Calculated properties

| compound | case | functional | remark | result |
|---|---|---|---|---|
| C on O's site with added H near the interface of amorphous SiO2 on amorphous InGaZnO4 | 2.5 Å into the amorphous InGaZnO4 from interface 2 | TASK | one site in one model; a metastable level in HSE06; the glass itself may hold the carrier; includes a wider rearrangement of the stack; an unsure charge correction; the same calculation in HSE06 missed its lab check | transition level above valence band of amorphous InGaZnO4 (+3/+2) 1.79 eV |
| Zn_Al near the a-Al2O3/a-InGaZnO4 interface | 0.0 Å from interface 1 in a-InGaZnO4, coordinated by 5 O | hybrid DFT (HSE06) | one site in one model; involves a charge at which the stack's own anions bond to each other; this method missed its lab check | transition level above valence band of amorphous InGaZnO4 (+1/-1) 1.56 eV; transition level below conduction band of amorphous InGaZnO4 (+1/-1) 1.06 eV; transition level above valence band of amorphous Al2O3 (+1/-1) 1.18 eV; transition level below conduction band of amorphous Al2O3 (+1/-1) 4.26 eV |
| extra O atom at an interstitial site near the amorphous HfO2/amorphous InGaZnO4 interface | located 1.1 Å from interface 1 within a-InGaZnO4, at q = +2 bonded to 1 Hf + 1 O + 1 Zn, at q = -2 bonded to 2 In + 1 Zn | DFT (r2SCAN) | one site in one model; the glass itself may hold the carrier; includes a wider rearrangement of the stack; the defect moves or rebonds away from this site; not converged with the cell's size; the same calculation in HSE06 missed its lab check | transition level above valence band of amorphous InGaZnO4 (+2/-1) 0.41 eV; transition level above valence band of amorphous InGaZnO4 (-1/-2) 0.79 eV |